Formula  Space group  System  Method  Remark  Result
orthorhombic BaSi2  -  Na substituting for Si (site 2 of 3), substituted fraction x = 1/16  HSE06 hybrid DFT  -  cell parameter a 9.092 Å; b lattice parameter 6.800 Å; unit-cell parameter c 11.45 Å; average of the 3 shortest interatomic distances from the doping site 2.977 Å; volumetric strain based on volume per atom 0.994 %
ScFe2Al4  I4/mmm  -  r2SCAN meta-GGA  -  cell parameter a 6.442 Å; unit-cell parameter c 5.003 Å
Ca2ZnN2  I4/mmm  Ga substituting for Zn, substituted fraction x = 1/5  DFT (PBEsol)  -  cell parameter a 3.545 Å; unit-cell parameter c 12.47 Å; average of the 2 shortest interatomic distances from the doping site 1.784 Å; volumetric strain based on volume per atom -0.175 %
BaCo2S3  Cmcm  Br substituting for S (4-fold site), substituted fraction x = 1/12  r2SCAN meta-GGA  -  cell parameter a 8.547 Å; b lattice parameter 11.16 Å; unit-cell parameter c 5.472 Å; average of the 4 shortest interatomic distances from the doping site 2.603 Å; volumetric strain based on volume per atom 3.296 %
Mg2Ir5GaB2  P4/mbm  Zn substituting for Ga, 1 in 4  r2SCAN meta-GGA  -  cell parameter a 9.406 Å; unit-cell parameter c 2.919 Å; average of the 8 shortest interatomic distances from the doping site 2.584 Å; volumetric strain based on volume per atom -0.100 %
VMo2NbSe8  P-6m2  P substituting for Se (site 4 of 4), substituted fraction x = 1/24  r2SCAN+D3(BJ)  -  cell parameter a 3.356 Å; unit-cell parameter c 25.46 Å; average of the 3 shortest interatomic distances from the doping site 2.445 Å; volumetric strain based on volume per atom -0.478 %
Mg3BN3  P4/mmm  Sc substituting for Mg (4-fold site), substituted fraction x = 1/24  r2SCAN meta-GGA  -  cell parameter a 3.111 Å; unit-cell parameter c 7.741 Å; average of the 4 shortest interatomic distances from the doping site 2.190 Å; volumetric strain based on volume per atom 0.365 %
WTi2Si2C5  R3m  N substituting for C (site 3 of 5), substituted fraction x = 1/20  r2SCAN meta-GGA  -  cell parameter a 3.170 Å; unit-cell parameter c 40.90 Å; average of the 4 shortest interatomic distances from the doping site 1.950 Å; volumetric strain based on volume per atom -0.650 %
GeS2  P4_2/nmc  Te substituting for S, substituted fraction x = 1/16  r2SCAN+D3(BJ)  -  cell parameter a 3.507 Å; unit-cell parameter c 11.21 Å; average of the 2 shortest interatomic distances from the doping site 2.543 Å; volumetric strain based on volume per atom 3.611 %
KNa2LaCl6  R3  -  r2SCAN meta-GGA  -  cell parameter a 7.249 Å; unit-cell parameter c 19.38 Å
Ag2In  Pnma  -  r2SCAN meta-GGA  -  cell parameter a 6.007 Å; b lattice parameter 4.245 Å; unit-cell parameter c 8.878 Å; crystal density 9.700 g/cc; mean nearest-neighbour distance 2.932 Å; minimum nearest-neighbour distance 2.918 Å
MnPdO4  -  N substituting for O (next to 2 Mn and 1 Pd) in a sheet, substituted fraction x = 1/24  r2SCAN meta-GGA  not the ground state; doubtful  cell parameter a 2.942 Å; b lattice parameter 5.130 Å; vertical height h between the lowest and highest atoms 1.978 Å; average of the 3 shortest interatomic distances from the doping site 1.903 Å; relative change in area per atom 0.354 %